[r2SCAN+rVV10] Hf2SnSe6 (space group C2/m), +1.8% shear strain between [010] and [100]: total energy per atom referenced to zero strain = 0.579 meV/atom, shear stress = 0.394 GPa